First-principles data

crystal  space group  system  theory  electron affinity χ [eV]
SnGe5  P21/m  (010) surface, 8.2 Å film, hydrogen-capped  r2SCAN+rVV10  3.5